formula	space group	case	theory	remark	result
α-quartz SiO2	P3221	B on Si's site next to interstitial Cu, charge +1, spin 1/2, about C1 symmetry, nucleus: Cu with 3 O at 1.84 to 2.00 Å and 1 B at 2.53 Å, part of the defect and with the most spin	HSE06	-	Voronoi atomic spin population ρ 0.764 electrons; atomic s spin population ρ<sub>s</sub> (PAW sphere) 0.019 electrons; l = 1 component of the spin population in the atom's PAW sphere 0.002 electrons; d contribution to the site's PAW-sphere spin magnetisation 0.739 electrons
M-phase (P21/c) HfO<sub>2</sub> (011) film with 8 layers of metal ions and vacuum on both sides	-	NH<sub>3</sub> coverage of 3 per 37 Å² on each side	r2SCAN+rVV10	not checked against measurements	surface energy γ (mean of both faces, relative to the crystal and free NH3 at 0 K) 0.34 J/m2; energy with respect to the bulk monoclinic (P21/c) phase and isolated NH<sub>3</sub> at 0 K 99.3 meV per cation; ΔE per adsorbed NH<sub>3</sub> with respect to the clean film (negative when adsorption is favored) -1.274 eV
surface reaction C<sub>2</sub>H<sub>2</sub>(ads) + O(ads) → CHC(ads) + OH(ads) on Mo(111)	-	-	rev-vdW-DF2	-	C-H separation at the saddle point for the dissociating bond 1.44 Å; H-O bond length in the transition state (forming bond) 1.36 Å; magnitude of the TS imaginary frequency with the slab atoms held fixed 1476 cm⁻¹; net charge on the adsorbate at the saddle point (Bader partitioning) -2.29 e; ZPVE correction to the forward barrier height -0.11 eV
Y<sub>2</sub>Ni<sub>2</sub>Sn	#71	r²SCAN geometry, a < b < c setting	r2SCAN+SOC + Boltzmann transport with a constant mean free path	the same calculation in r2SCAN missed its lab check	Hall carrier density at 295 K from the absolute value of the average Hall coefficient 3.59 ×10²² cm⁻³; Hall mobility per nanometre of carrier mean free path (T = 295 K) 1.08 cm²/Vs
ZnCl⁻ + NH<sub>2</sub> dissociation channel of gas-phase ZnCl(NH<sub>2</sub>)⁻	-	-	ωB97M-V//ωB97X-D3(BJ)	not checked against measurements	D(0 K) 1.76 eV
amorphous InZnO_x (In/Zn = 2/1)	-	Zn atom (bonded to 4 O; 3.66 Å from the defect) at an O vacancy (charge +2; the missing O was bonded to 3 In; nearest metals In at 2.1 Å, In at 2.6 Å, In at 3.4 Å, In at 3.5 Å and In at 3.5 Å)	r2SCAN	such values missed their lab check; a learned potential made the glass	C_Q(⁶⁷Zn) -20.5 MHz; quadrupolar asymmetry parameter η<sub>Q</sub> 0.81
bare Si(001)-2×1 in a supercell containing four dimers	-	reaction Ge2H6(g) → GeH3* + GeH3* (dissociative adsorption; the two halves go to facing atoms of two dimer rows) at whichever two nearby dimer atoms give the lowest path (bare Si and bare Si), surface cell area 1.18 nm²	HSE06-D3(BJ)//r2SCAN+rVV10	not checked against measurements	energy of adsorption before reaction, with negative values for bound states -0.92 eV; reaction energy at the most stable site found, from separated reactants to product -2.76 eV
rutile SnO2	P42/mnm	N on O's site, charge +1, spin 1, about Cs symmetry, nucleus: Sn with 5 O at 1.99 to 2.06 Å and 1 N at 2.43 Å, 2.43 Å from the atom with the most spin	HSE06	this charge is never the stable one; the isotropic part lacks core polarization	tin-119 hyperfine tensor eigenvalue with the smallest absolute value 282 MHz; A(¹¹⁹Sn) principal value (middle in magnitude) 302 MHz; tin-119 hyperfine tensor eigenvalue with the largest absolute value 303 MHz